DFT results

Within SevenNet-l3i5 (machine-learned potential), the Ir-Co-Ni-Al compound IrCo<sub>2</sub>NiAl<sub>4</sub> in Pmm2 is found to have a bulk modulus B of 194 GPa.

the barium calcium tin oxide BaCaSn<sub>2</sub>O<sub>6</sub> in P4/mmm was studied in DFT (PBE), where its bulk modulus B equals 140 GPa.

GeSSe in P-3m1 was studied in DFT-LDA, where its bulk modulus B equals 43 GPa.

wurtzite AsIn in P6<sub>3</sub>mc was studied in GFN1-xTB (tight binding), where its bulk modulus B equals 53 GPa. In the lab, AsIn (F-43m) shows a bulk modulus of 58 GPa (300 K).